Calculated properties

Substitutional Sc on the Ti site in PtTiSe4 (P-3m1) (on 1 of 4 sublattice sites) was studied in PBE+D3(BJ), where its energy of substitution equals -1.06 eV.
a L12 Ni3Ti(111) slab (4.1 Å thick) was studied in r²SCAN+rVV10 (remark: doubtful: it includes the strain energy of another functional's geometry), where its E_surf equals 2.62 J/m2.
In2S2Te (C2) was studied in PBEsol (remark: doubtful: it includes the strain energy of another functional's geometry), where its heat of formation equals -0.39 eV per atom.
a HfSe(11-20) slab (P-6m2) (3.5 Å thick) was studied in rSCAN, where its vacuum work function equals 4.22 eV.
Ag substituting for Pd (8-fold site) in CaPd5 (P6/mmm) (1 in 30) was studied in PBEsol, where its energy of substitution equals 0.22 eV.
Within HSE06, substitutional In on the Mo site in a sheet of MoS2 (molybdenum disulfide) (on 1 of 12 sublattice sites) (remark: doubtful: the step to a band edge, which was taken from another method's bands, may not hold here) is found to have a valence band maximum below the vacuum level of 6.16 eV.
Within HSE03, a sheet of WMoSe3S (remark: doubtful) is found to have a valence band maximum below the vacuum level of 5.47 eV.
hcp silver (P63/mmc) was studied in PBE (remark: doubtful), where its density of states within about 0.4 eV of the Fermi energy equals 0.273 states/eV per atom.